DFT results

When a two-dimensional crystal of SSeW (ε_biax = +3% in plane) is calculated with AM05 (remark: doubtful), the ionization potential is 5.0 eV.